Computed values

- the gas-phase dissociation HfCl(OEt) → Hf(OEt) + Cl: CCSD(T)//ωB97X-D3(BJ) (remark: not checked against measurements; the spin-orbit correction may lower a closed shell slightly too much) BDE(0 K) 5.24 eV